DFT results

DFT-HSE06 predicts that a P_{i} center in tetragonal GaAlSb2 (space group P-4m2, no. 115) (an ordered alloy) has a shortest P–Ga separation, defect charge +1 of 2.28 angstrom and a shortest P–Ga separation, defect charge -1 of 2.31 angstrom.
DFT-HSE06 predicts that a P_{i} center in luzonite Ga3AlAs4 (space group P-43m, no. 215) (an ordered alloy) has a shortest P–Ga separation, defect charge +1 of 2.24 angstrom, a shortest P–As separation, defect charge 0 of 2.26 angstrom and a shortest P–Ga separation, defect charge -1 of 2.24 angstrom.